Ti4SnPN2 in P-6m2, No. 187
functional: r2SCAN+SOC
formation energy per atom: -1.4 eV atom⁻¹

RbKLaYO4 in P2/m, No. 10
functional: SCAN
remark: doubtful: it includes the strain energy of another functional's geometry
formation energy per atom: -3.0 eV atom⁻¹

Ba3Y in Cmmm, No. 65
functional: PET-OMat-S (machine-learned potential)
formation energy per atom: 0.2 eV atom⁻¹

PdIn2 in Fm-3m, No. 225
functional: SevenNet-l3i5 (machine-learned potential)
formation energy per atom: -0.4 eV atom⁻¹